First-principles data

Compound; System; Method; Remark; std. dev. over sites, vertical level vs. VBM, 0 → -1 [eV]
a-Si–N–O (40 at.% Si, 40 at.% N and 20 at.% O); O vacancy; hybrid DFT (HSE06); "this method missed its lab check in oxides; a learned potential made the glass; only 4 of 12 sites gave a value"; 0.61